Simulation summary

crystal & space group & case & method & remark & result \\
\hline
ZnSe & - & Sb_Se & r²SCAN & this charge state isn't settled & Bader charge of the Sb atom (defect charge +1) -0.18 e \\
amorphous mixed oxide of indium, gallium and zinc in the atomic proportions 2:3:1 & - & Zn atom (bonded to 3 O and 1 H; to 4 O without the defect; 2.25 Å from the defect) at an O vacancy holding two H (charge 0; as two H on metals; the missing O was bonded to 2 In, 1 Ga and 1 Zn; nearest metals In at 1.8 Å, Ga at 2.1 Å, Zn at 2.4 Å, In at 2.4 Å and In at 3.4 Å) & r²SCAN & not checked against measurements; a learned potential made the glass; with the core hole its sign may differ & initial-state Zn 1s binding-energy shift (relative to its element's mean in the defect-free film) 0.62 eV; initial-state Zn 1s binding-energy shift (relative to the same atom without the defect) 0.34 eV \\
ZrO2(-111) (monoclinic, hydroxylated, bridging OH at 4.5 nm⁻²) & - & C atom (in C6H6N; bonded to H and 2 C, and to Zr of the surface) of the adsorbed product of the step OH* + aniline → NHPh* + H2O, surface coverage 0.75 nm⁻² & HSE06 ΔSCF on r2SCAN+rVV10 geometries & not checked against measurements; the product may have lower forms & core-level C 1s binding-energy shift (relative to C bonded to H and 2 C in gaseous aniline, 1.39 and 1.40 Å from its heavy neighbours) -1.40 eV \\
chlorine-terminated Ge(001)-2×1 surface & - & reaction GeH4(g) + Cl* → H* + GeH3Cl(g) (exchange with a surface group; the two bonds swap partners) at a surface Sn atom next to Ge, 2.56 nm² surface cell & ωB97M-V//r2SCAN+rVV10 & not checked against measurements & activation barrier (from the adsorbed state) 1.44 eV; transition-state energy (relative to the separated reactants) 1.20 eV; reverse barrier (from the adsorbed products) 1.42 eV; overall barrier (largest rise from any state to a later one, desorption included) 1.44 eV \\
nitrogen-on-oxygen substitutional defect in InGaZnO4 (amorphous) & - & O site with bonds of 1.86 Å to Ga, 2.17 Å to In, and 2.18 and 2.19 Å to Zn before substitution & HSE06 (relaxed in HSE06) & a learned potential made the glass; not checked against measurements, and a related check on crystals missed; one site in one model & transition level below conduction band (+1/0) 0.44 eV; transition level below conduction band (0/-1) 0.72 eV; transition level above valence band (+1/-1) 2.06 eV; transition level above valence band (+1/0) 2.20 eV; transition level above valence band (0/-1) 1.92 eV \\
fluorine-passivated β-Ga2O3(010) with 11.6 fluorine atoms per nm² & - & reaction GaCl3* → Ga vacancy + GaCl3(g) at a top Ga atom (originally bonded to 3 F and 2 O), 1.37 nm² surface cell & ωB97M-V//r2SCAN+rVV10 & not checked against measurements; a state may be metastable; the surface is metastable, as it has a lower form & desorption energy of the etch product 3.56 eV \\
a vacancy of Hf in free-standing monolayer 1T-HfS2 & - & - & r2SCAN+rVV10+SOC & one charge is never the lowest in HSE06 (negative U); such values missed their lab check & transition level above valence band (+1/0) -0.24 eV; transition level below conduction band (+1/0) 1.80 eV; transition level relative to the vacuum level (+1/0) -6.88 eV; transition level above valence band (0/-1) 1.31 eV; transition level below conduction band (0/-1) 0.26 eV; transition level relative to the vacuum level (0/-1) -5.33 eV \\
bulk solid LiF & Fm-3m & etch reaction LiF(s) + Hacac(g) → Li(acac)(g) + HF(g) & rev-vdW-DF2//r2SCAN+rVV10 & only r2SCAN+rVV10 has a lab check's verdict & overall reaction energy per atom removed 2.11 eV \\